{"formula": "CuTaS2", "sg": "P-3m1", "xc": "r2SCAN", "V/N [Å³/atom]": 17.7}
{"formula": "tetragonal CaTiO3", "xc": "r2SCAN", "mass density [g/cm3]": 4.04, "energy relative to the most stable decomposition products [meV per atom]": 18, "cohesive energy [eV/atom]": 6.49, "experimental value": "CaTiO3 (perovskite, Pnma): density 3.98 g/cm³"}